Computed values

When beta-Si3N4 is calculated with GFN1-xTB (tight binding), the m_h* (harmonic average over directions) is 1.685 m_e.